Computed values

r²SCAN+rVV10 with HSE06 band edges predicts that a BAs (111)B/InN (10-10) junction has a valence offset (film less substrate) of 1.33 eV and a conduction offset (film less substrate) of 2.40 eV.
a dielectric-dependent hybrid with spin–orbit coupling predicts that β-Al1.25Ga0.75O3/β-Ga2O3 on β-Ga2O3(010) (remark: this method failed a lab check: barrier for holes) has a hole barrier from the first layer into the second of -0.0565 eV.
DFT (r2SCAN) predicts that Pt2Bi2O7 pyrochlore(111) surface (remark: may be polar) has a surface energy of 1.16 J/m2.
r²SCAN+rVV10 gives double-layer Sb2Se3 a normal stiffness of 41.6 GPa/nm, a shear stiffness of 17.2 GPa/nm and a gap between the layers' outermost nuclei of 2.83 Å.
r²SCAN+rVV10 predicts that a HfS2 (0001)/SrCl2 (111) junction has a work of separation of 0.170 J/m², a shortest distance across of 3.33 Å and an interface dipole of 0.103 eV.
r²SCAN+rVV10 with HSE06 band edges predicts that a cubic ZrO2 (110)/GaSb (110) junction has a valence offset (film less substrate) of -3.60 eV and a conduction offset (film less substrate) of 0.778 eV.
r²SCAN+rVV10 gives a BaZrO3 (100)/UO3 (100) junction a work of separation of 1.52 J/m², a shortest distance across of 2.18 Å and an interface dipole of -3.62 eV.
r²SCAN+rVV10 predicts that I4/mcm Mo2B(211) on Fm-3m Au(100) has a work of separation of 3.22 J/m², a shortest distance across of 2.14 Å and a contact potential of -0.424 eV.
r²SCAN+rVV10 gives a TaN (10-10) [P-6m2]/SrTe (100) junction a shortest distance across of 3.06 Å and an interface dipole of 1.01 eV.
r²SCAN+rVV10 gives P4/nmm Ba2OTe(001) on Pmc21 AlInN2(100) [wurtzite (11-20)] a work of separation of 0.625 J/m², a shortest distance across of 2.80 Å and an interface dipole of -1.13 eV.
r²SCAN+rVV10 predicts that a MnAl (001)/Ru (0001) junction, lattice match 3 has a work of separation of 4.35 J/m² and a shortest distance across of 2.42 Å.
r²SCAN+rVV10 with HSE06 band edges predicts that cubic CdS (100) contacted by TiAlN2 (001) [rock salt (100)] (remark: this method failed a lab check: a barrier's change between two metals on one substrate) has an electron barrier of -0.205 eV and a hole barrier of 2.31 eV.